Simulation summary

Crystal; Space group; Functional; Bulk modulus [GPa]
In31CmO48; R-3; r²SCAN; 167
Zn2BeSe3; Cmc21; r²SCAN; 69
AgY5Se8; C2/m; r²SCAN; 51
Au3LuO6; P-3m1; r²SCAN; 49